Simulation summary

GGA-PBEsol gives aluminum indium gallium nitride (AlInGa₆N₈) (space group P1, #1) (remark: doubtful: it relaxed to a cell whose proportions differ from the given one's by over 8%) a mixing enthalpy with respect to Cm InGa₃N₄ and Cm AlGa₃N₄ of 1.165 meV atom⁻¹.